[HSE06 ΔSCF on r2SCAN+rVV10 geometries] GaN(10-10) (clean surface), surface Ga atom (bonded to 3 N, and to F of the adsorbate; 0.1 Å below the adsorbate-free surface's top heavy atom; Ga-N 1.83 to 1.93 Å, Ga-adsorbate F 2.04 Å) beside intact adsorbed SiF4, adsorbed at an areal density of 1.01/nm² (remark: its lab check passed, but had no case like this; partly dissociated, with a bond stretched by over 18%; its calibration, in a metal, may not carry over): Ga 2p3/2 core-level binding energy (CLBE, from the surface's pre-adsorption vacuum level, aligned to one measured peak) = 1122.16 eV
[PBEsol ΔSCF on r2SCAN+rVV10 geometries] clean (010) surface of β-Ga2O3, surface Ga atom (bonded to H and 3 O; 0.2 Å below the adsorbate-free surface's top heavy atom) beside reacted B2H6 (split into B2H5 (on O) and H (on Ga)), adsorbed at an areal density of 0.73/nm² (remark: its lab check passed, but had no case like this; the surface is metastable, as it has a lower form; its calibration, in a metal, may not carry over; other products may be lower): Ga 2p3/2 core-level binding energy (CLBE, from the surface's pre-adsorption vacuum level, aligned to one measured peak) = 1122.56 eV
[HSE06 ΔSCF on r2SCAN+rVV10 geometries] GaAs(110) (clean surface), surface Ga atom (bonded to 3 As, and to Cl of the adsorbate; 0.2 Å below the adsorbate-free surface's top heavy atom) beside reacted Cl2 (split into Cl (on As) and Cl (on Ga)), adsorbed at an areal density of 0.74/nm² (remark: its lab check passed, but had no case like this; its calibration, in a metal, may not carry over; other products may be lower): Ga 2p3/2 core-level binding energy (CLBE, from the surface's pre-adsorption vacuum level, aligned to one measured peak) = 1121.99 eV
[PBEsol ΔSCF on r2SCAN+rVV10 geometries] OH-terminated amorphous InGaZnO4 (6.9 OH nm⁻²), surface Ga atom (bonded to 4 O; 4.7 Å below the adsorbate-free surface's top heavy atom) beside the adsorbed product of the step O-Sn(OMe)3* + H2O → O-Sn(OH)(OMe)2* + MeOH (earlier: Sn(OMe)4 monomer binds at O-H and loses OMe as MeOH), adsorbed at an areal density of 0.86/nm² (remark: its lab check passed, but had no case like this; one small patch, and a learned potential made the glass; the surface is metastable, as it has a lower form; its calibration, in a metal, may not carry over; the product may have lower forms): Ga 2p3/2 core-level binding energy (CLBE, from the surface's pre-adsorption vacuum level, aligned to one measured peak) = 1121.46 eV